DFT results

DFT-HSE06 predicts that Ir2Co3NiAl2 [Pmmm] has a magnetic moment per atom of 0.86 μ_B/atom.

DFT-HSE06 predicts that a neutral indium-site vacancy (site 1 of 3) in ordered Sc0.25In0.375Ga0.375N [#156] (48-atom cell, chemical potentials of the pure elements) has a formation enthalpy of 6.50 eV.